First-principles data

Ba2AgAuSb2 [Pc], +1% uniaxial strain along [100], other dimensions held
functional: SevenNet-0 (machine-learned potential)
frequency of the lowest Γ-point optical mode (negative values denote imaginary frequencies): 28.19 cm⁻¹

LuCuO2 [P6_3/mmc]
functional: r²SCAN+D3(BJ)
frequency of the lowest Γ-point optical mode (negative values denote imaginary frequencies): 27.86 cm⁻¹
mean high-frequency relative permittivity: 4.821
directionally averaged long-wavelength refractive index: 2.196
ne − no: -0.178

YScInN3 [I4mm]
functional: PET-OMat-S (machine-learned potential)
frequency of the lowest Γ-point optical mode (negative values denote imaginary frequencies): 99.71 cm⁻¹

Hf2Si [I4/mcm], +1% uniaxial strain along [110]
functional: hybrid DFT (HSE06)
frequency of the lowest Γ-point optical mode (negative values denote imaginary frequencies): 102.1 cm⁻¹

YInGa2N4 [I-4], -1.2% biaxial strain in the (001) plane
functional: DFT-PBEsol
frequency of the lowest Γ-point optical mode (negative values denote imaginary frequencies): 144.3 cm⁻¹
mean high-frequency relative permittivity: 6.983
directionally averaged long-wavelength refractive index: 2.643

InGa4As2P3 [R3m]
functional: MACE-MPA-0 (machine-learned potential)
frequency of the lowest Γ-point optical mode (negative values denote imaginary frequencies): 44.53 cm⁻¹

PdCu2 [C2/m], -1.2% uniaxial strain along [100]
functional: MACE-MPA-0 (machine-learned potential)
frequency of the lowest Γ-point optical mode (negative values denote imaginary frequencies): 100.2 cm⁻¹

ZrTi2CuCd2 [I4/mmm]
functional: MACE-MPA-0 (machine-learned potential)
frequency of the lowest Γ-point optical mode (negative values denote imaginary frequencies): 55.00 cm⁻¹